(100) orthorhombic Pt5Co surface (#65), film 7.7 angstroms in thickness
functional: r2SCAN
total magnetic moment per atom: 0.54 Bohr magnetons per atom

hexagonal Y2MgN (#194), V_Mg×, 32-site supercell
functional: HSEsol
N(E) within ~0.4 eV of EF: 0.708 states/eV per atom